Computed values

LiFeP2O7 (P2_1) was studied in r²SCAN+U and HSE06, where its elastic constant (C46) equals -9.2 GPa.